DFT results

Crystal & Space group & Functional & Energy per atom referenced to the P1 structure [meV atom⁻¹] \\
\hline
fluorite-type SiO2 & Fm-3m & BKS (force field) & 586.0 \\